crystal  system  method  remark  result
AlMe3 adsorbed on zinc-blende ZnS(110), with one H2S for each top Zn, a third of them split into SH and H  coverage 0.82 per nm², intact  rev-vdW-DF2//r2SCAN+rVV10  not checked against measurements; counts from the monomer, though the vapour can be largely dimers  adsorption energy, defined as E(adsorbate/surface) − E(surface) − E(free adsorbate) -0.85 eV
TaF5 adsorbed on hydroxylated monoclinic HfO2(-111), with 2.3 terminal OH and 2.3 bridging OH per nm²  coverage 0.76 per nm², intact  r2SCAN+rVV10  not checked against measurements; partly dissociated, with a bond stretched by over 18%; distant slab atoms move, so it may depend on the cell's size; counts from the monomer, though the vapour can be largely dimers; a bond of the surface opens  adsorption energy, defined as E(adsorbate/surface) − E(surface) − E(free adsorbate) -3.66 eV
GaMe3 adsorbed on Si(111), with one H on each top Si atom  coverage 0.87 per nm², intact  RPA@PBEsol//r2SCAN+rVV10  not checked against measurements  adsorption energy, defined as E(adsorbate/surface) − E(surface) − E(free adsorbate) -0.27 eV
BF3 on the clean, siloxane-closed (0001) surface of α-quartz SiO2  coverage 0.70 per nm², intact  RPBE-D3//r2SCAN+rVV10  not checked against measurements  adsorption energy, defined as E(adsorbate/surface) − E(surface) − E(free adsorbate) -0.18 eV
Hf(OtBu)4 adsorbed on amorphous Al2O3 with 7.2 OH per nm²  coverage 0.45 per nm², intact  HSE06-D3//r2SCAN+rVV10  not checked against measurements; partly dissociated, with a bond stretched by over 18%; one small patch, and a learned potential made the glass; the surface is metastable, as it has a lower form; a bond of the surface opens  adsorption energy, defined as E(adsorbate/surface) − E(surface) − E(free adsorbate) -2.08 eV
acetic acid adsorbed on Mo(110), with half a layer of O in threefold hollows (2×1)  coverage 0.89 per nm², intact  RPA@PBEsol//r2SCAN+rVV10  not checked against measurements  adsorption energy, defined as E(adsorbate/surface) − E(surface) − E(free adsorbate) -1.16 eV
SiH4 adsorbed on Ru(0001) precovered with 6.9 Cl per nm²  1.02 nm² cell  r2SCAN+rVV10//rev-vdW-DF2  the same calculation in rev-vdW-DF2 missed its lab check on clean surfaces; it may split as it lands  energy of adsorption (negative = exothermic) -1.35 eV